monoclinic VW₄Mo (C2/m) by DFT-r2SCAN => 400–700 nm absorption cross section per volume of a sphere in water in the small-particle limit 11 μm²/μm³, 700–1350 nm absorption cross section per volume of a sphere in water in the small-particle limit 4.2 μm²/μm³
SrInSn (P-6m2) by DFT-r2SCAN => 400–700 nm absorption cross section per volume of a sphere in water in the small-particle limit 14 μm²/μm³, 700–1350 nm absorption cross section per volume of a sphere in water in the small-particle limit 11 μm²/μm³
tetragonal Y₂Ni₃AlSi₄ (P-4m2) by DFT-r2SCAN => 400–700 nm absorption cross section per volume of a sphere in water in the small-particle limit 14 μm²/μm³, 700–1350 nm absorption cross section per volume of a sphere in water in the small-particle limit 8.1 μm²/μm³
tetragonal FeRhIr (I4mm) by DFT-r2SCAN => 400–700 nm absorption cross section per volume of a sphere in water in the small-particle limit 7.8 μm²/μm³, 700–1350 nm absorption cross section per volume of a sphere in water in the small-particle limit 2.1 μm²/μm³
Sr2Au3 (R-3m) by DFT-r2SCAN => 400–700 nm absorption cross section per volume of a sphere in water in the small-particle limit 38 μm²/μm³, 700–1350 nm absorption cross section per volume of a sphere in water in the small-particle limit 7.1 μm²/μm³
rhombohedral Sr₃Ag₇In₂ (R-3m) by DFT-r2SCAN => 400–700 nm absorption cross section per volume of a sphere in water in the small-particle limit 32 μm²/μm³, 700–1350 nm absorption cross section per volume of a sphere in water in the small-particle limit 3.6 μm²/μm³
hexagonal Hf₃PtAl₃Ge₂ (P-62m) by DFT-r2SCAN => 400–700 nm absorption cross section per volume of a sphere in water in the small-particle limit 11 μm²/μm³, 700–1350 nm absorption cross section per volume of a sphere in water in the small-particle limit 4.7 μm²/μm³
monoclinic Y₄Pt₃Ag (Pm) by DFT-r2SCAN => 400–700 nm absorption cross section per volume of a sphere in water in the small-particle limit 20 μm²/μm³, 700–1350 nm absorption cross section per volume of a sphere in water in the small-particle limit 7.0 μm²/μm³
SrSc4Al5 (P4/mmm) by DFT-r2SCAN => 400–700 nm absorption cross section per volume of a sphere in water in the small-particle limit 16 μm²/μm³, 700–1350 nm absorption cross section per volume of a sphere in water in the small-particle limit 3.8 μm²/μm³
trigonal Sc₃Ru₂Ir (P-3m1) by DFT-r2SCAN => 400–700 nm absorption cross section per volume of a sphere in water in the small-particle limit 15 μm²/μm³, 700–1350 nm absorption cross section per volume of a sphere in water in the small-particle limit 10 μm²/μm³
orthorhombic Sc₃Au₂Zn₉ (Immm) by DFT-r2SCAN => 400–700 nm absorption cross section per volume of a sphere in water in the small-particle limit 22 μm²/μm³, 700–1350 nm absorption cross section per volume of a sphere in water in the small-particle limit 3.8 μm²/μm³
orthorhombic La₅PtZn₂ (Pbam) by DFT-r2SCAN => 400–700 nm absorption cross section per volume of a sphere in water in the small-particle limit 22 μm²/μm³, 700–1350 nm absorption cross section per volume of a sphere in water in the small-particle limit 4.3 μm²/μm³
Ni3Ir (I4/mmm) by DFT-r2SCAN => 400–700 nm absorption cross section per volume of a sphere in water in the small-particle limit 10 μm²/μm³, 700–1350 nm absorption cross section per volume of a sphere in water in the small-particle limit 2.8 μm²/μm³
hexagonal Hf₄C₂BiP (P-6m2) by DFT-r2SCAN => 400–700 nm absorption cross section per volume of a sphere in water in the small-particle limit 19 μm²/μm³, 700–1350 nm absorption cross section per volume of a sphere in water in the small-particle limit 4.1 μm²/μm³
orthorhombic Ca₂Rh₃P₃ (Immm) by DFT-r2SCAN => 400–700 nm absorption cross section per volume of a sphere in water in the small-particle limit 19 μm²/μm³, 700–1350 nm absorption cross section per volume of a sphere in water in the small-particle limit 5.0 μm²/μm³
Sc2ZrNiAg2Al3 (Amm2) by DFT-r2SCAN => 400–700 nm absorption cross section per volume of a sphere in water in the small-particle limit 17 μm²/μm³, 700–1350 nm absorption cross section per volume of a sphere in water in the small-particle limit 5.8 μm²/μm³
tetragonal YGa₂Al (P4/mmm) by DFT-r2SCAN => 400–700 nm absorption cross section per volume of a sphere in water in the small-particle limit 9.4 μm²/μm³, 700–1350 nm absorption cross section per volume of a sphere in water in the small-particle limit 4.3 μm²/μm³
monoclinic BiP (C2/m) by r2SCAN+rVV10 => 400–700 nm absorption cross section per volume of a sphere in water in the small-particle limit 15 μm²/μm³, 700–1350 nm absorption cross section per volume of a sphere in water in the small-particle limit 3.4 μm²/μm³
TiBiSb (Ima2) by DFT-r2SCAN => 400–700 nm absorption cross section per volume of a sphere in water in the small-particle limit 8.0 μm²/μm³, 700–1350 nm absorption cross section per volume of a sphere in water in the small-particle limit 2.8 μm²/μm³
trigonal Hf₃GeCN (P-3m1) by DFT-r2SCAN => 400–700 nm absorption cross section per volume of a sphere in water in the small-particle limit 17 μm²/μm³, 700–1350 nm absorption cross section per volume of a sphere in water in the small-particle limit 4.7 μm²/μm³
FeNi3B2 (Fmm2) by DFT-r2SCAN => 400–700 nm absorption cross section per volume of a sphere in water in the small-particle limit 14 μm²/μm³, 700–1350 nm absorption cross section per volume of a sphere in water in the small-particle limit 5.3 μm²/μm³
tetragonal GaSn₂Sb (I-42d) by r2SCAN+rVV10 => 400–700 nm absorption cross section per volume of a sphere in water in the small-particle limit 9.1 μm²/μm³, 700–1350 nm absorption cross section per volume of a sphere in water in the small-particle limit 3.0 μm²/μm³
orthorhombic ordered Hf₁.₅Zr₀.₅Al (Fmm2) by DFT-r2SCAN => 400–700 nm absorption cross section per volume of a sphere in water in the small-particle limit 16 μm²/μm³, 700–1350 nm absorption cross section per volume of a sphere in water in the small-particle limit 6.8 μm²/μm³
orthorhombic HfPt₂Ga₂ (Pmmn) by DFT-r2SCAN => 400–700 nm absorption cross section per volume of a sphere in water in the small-particle limit 15 μm²/μm³, 700–1350 nm absorption cross section per volume of a sphere in water in the small-particle limit 5.3 μm²/μm³
hexagonal Pd₆Al₂P (P-62m) by DFT-r2SCAN => 400–700 nm absorption cross section per volume of a sphere in water in the small-particle limit 17 μm²/μm³, 700–1350 nm absorption cross section per volume of a sphere in water in the small-particle limit 6.8 μm²/μm³
Sc2SbS (R-3m) by DFT-r2SCAN => 400–700 nm absorption cross section per volume of a sphere in water in the small-particle limit 17 μm²/μm³, 700–1350 nm absorption cross section per volume of a sphere in water in the small-particle limit 10 μm²/μm³
hexagonal YCu₃Ga₂ (P6₃/mmc) by DFT-r2SCAN => 400–700 nm absorption cross section per volume of a sphere in water in the small-particle limit 25 μm²/μm³, 700–1350 nm absorption cross section per volume of a sphere in water in the small-particle limit 4.5 μm²/μm³
LaSc2Co (P4/mmm) by DFT-r2SCAN => 400–700 nm absorption cross section per volume of a sphere in water in the small-particle limit 18 μm²/μm³, 700–1350 nm absorption cross section per volume of a sphere in water in the small-particle limit 5.0 μm²/μm³
monoclinic Y₆SbP₂S₃ (C2/m) by DFT-r2SCAN => 400–700 nm absorption cross section per volume of a sphere in water in the small-particle limit 12 μm²/μm³, 700–1350 nm absorption cross section per volume of a sphere in water in the small-particle limit 24 μm²/μm³
orthorhombic Cr₂MnFe (Pmmm) by DFT-r2SCAN => 400–700 nm absorption cross section per volume of a sphere in water in the small-particle limit 7.2 μm²/μm³, 700–1350 nm absorption cross section per volume of a sphere in water in the small-particle limit 3.6 μm²/μm³
Ba4CaTa3O12 (Im-3m) by DFT-r2SCAN => 400–700 nm absorption cross section per volume of a sphere in water in the small-particle limit 1.1 μm²/μm³, 700–1350 nm absorption cross section per volume of a sphere in water in the small-particle limit 2.6 μm²/μm³
monoclinic Pd₂Zn (P2/m) by DFT-r2SCAN => 400–700 nm absorption cross section per volume of a sphere in water in the small-particle limit 20 μm²/μm³, 700–1350 nm absorption cross section per volume of a sphere in water in the small-particle limit 4.7 μm²/μm³